At the harmonic transition-state theory on RPBE//rev-vdW-DF2 level, the reaction AlI* + H* → Al* + HI* on Mo(321) (remark: no saddle, and the path may rise further) shows a log10 of the forward rate constant in s⁻¹ (200 °C, per site at unit coverages) of -9.6, a log10 of the forward rate constant in s⁻¹ (300 °C, per site at unit coverages) of -5.5 and a log10 of the forward rate constant in s⁻¹ (400 °C, per site at unit coverages) of -2.6.

At the harmonic transition-state theory on optB88-vdW//rev-vdW-DF2 level, the surface reaction RuF* + H* = Ru* + HF* on the (0001) facet of Ru (remark: the same calculation in rev-vdW-DF2 missed its lab check on barriers; the saddle is only one stage's, and another may be higher; DFT didn't follow the whole path) shows a log10 of the forward rate constant in s⁻¹ (200 °C, per site at unit coverages) of -2.9, a log10 of the forward rate constant in s⁻¹ (300 °C, per site at unit coverages) of 0.0, a log10 of the forward rate constant in s⁻¹ (400 °C, per site at unit coverages) of 2.1 and a log10 of the backward rate constant in s⁻¹ (300 °C, per site at unit coverages) of 12.3.

According to harmonic transition-state theory on RPBE//rev-vdW-DF2, the dissociation of adsorbed SiCl into adsorbed Cl and Si on Rh(111) has a log10 of the forward rate constant in s⁻¹ (200 °C) of 1.5, a log10 of the forward rate constant in s⁻¹ (300 °C) of 3.4, a log10 of the forward rate constant in s⁻¹ (400 °C) of 4.8 and a log10 of the backward rate constant in s⁻¹ (300 °C, per site at unit coverages) of 8.2.